Simulation summary

When the reaction CCHCHCHCH(C)O* + O* → CCHCCHCH(C)O* + OH* on the Ru(10-15) surface is calculated with harmonic transition-state theory on rev-vdW-DF2 (remark: this method missed its lab check on barriers; a much lower path may exist), the log10 of the site-normalized forward rate constant in s⁻¹ at unit coverages, 200 °C is -7.0, the log10 of the site-normalized forward rate constant in s⁻¹ at unit coverages, 300 °C is -3.5, the log10 of the site-normalized forward rate constant in s⁻¹ at unit coverages, 400 °C is -1.0 and the log₁₀(k_−1/s⁻¹), reverse step, per site with θ = 1 for each reacting adsorbate, T = 300 °C is 3.1. We ran harmonic transition-state theory on optB88-vdW//rev-vdW-DF2 on MoCl4(ads) → MoCl3(ads) + Cl(ads) on Mo(110) at a CH3 precoverage of 7.1 nm⁻² (supercell area of 1.12 nm²) (remark: the same calculation in rev-vdW-DF2 missed its lab check on clean surfaces' barriers; may be too fast, as any rise to the separated fragments isn't counted) and found that its lg(k_fwd/s⁻¹) at 200 °C is 5.5, its lg(k_fwd/s⁻¹) at 300 °C is 6.8, its lg(k_fwd/s⁻¹) at 400 °C is 7.7 and its log10 of the reactive sticking probability at 300 °C, assuming no blocking by the layer is 0.0.